First-principles data

| crystal | symmetry | method | cell volume per atom [Å³/atom] |
|---|---|---|---|
| Sc2AlN3 | I4/mmm | PET-MAD-S 1.6 (machine-learned potential) | 10.4 |